First-principles data

reaction Ir(C2H4)2(acac)* → Ir(C2H4)(acac)* + C2H4* on Ir(111) precovered with 5.6 NH per nm², 1.61 nm² cell, acac: acetylacetonate
functional: optB88-vdW//rev-vdW-DF2
remark: the same calculation in rev-vdW-DF2 missed its lab check on clean surfaces' barriers; the layer has a lower arrangement that the search missed; the layer rearranges into a higher form than its reference, and a lower one may exist; the search may have missed a lower arrangement of the layer; the clean surface's value is doubtful; it binds differently on the clean surface
coverage-induced shift of the transition-state energy from its clean-surface value, both relative to the gas phase: 1.59 eV

step HCOOH* → HCO* + OH* on the (101̄5) surface of ruthenium precovered with 1.8 (Cp) per nm², 1.69 nm² cell
functional: rev-vdW-DF2
remark: this method missed its lab check on clean surfaces' barriers; the clean surface's cell may differ in width
coverage-induced shift of the transition-state energy from its clean-surface value, both relative to the gas phase: 0.11 eV

the reaction Mo(C6H6)(CO)3* → Mo(CO)3* + C6H6* on Mo(110) precovered with 9.1 CO per nm², 1.75 nm² cell
functional: optB88-vdW//rev-vdW-DF2
remark: the same calculation in rev-vdW-DF2 missed its lab check on clean surfaces' barriers; only an estimate, as no saddle converged; the clean surface's value is doubtful
coverage-induced shift of the transition-state energy from its clean-surface value, both relative to the gas phase: 4.99 eV

CH_ads → C_ads + H_ads on Rh(211) (C precoverage = 5.6 nm⁻²), 1.07 nm² cell
functional: RPBE//rev-vdW-DF2
remark: the layer has a lower arrangement that the search missed; the surface itself rearranges; counts from the reactant's rearranged layer
coverage-induced shift of the transition-state energy from its clean-surface value, both relative to the gas phase: 0.53 eV